Simulation summary

monoclinic La3 O3 Sb1 (C2/m, No. 12), at 300 K | DFT-r2SCAN | median speed (heat carriers along the best direction): 1.7 km/s | median lifetime (heat carriers along the best direction): 9.1 ps
orthorhombic As1 Ba1 Ca1 Mg1 P1 (Cmc21, No. 36), at 300 K | r2SCAN+rVV10 | frequency below which heat is carried (50%): 46 cm-1 | frequency below which heat is carried (90%): 150 cm-1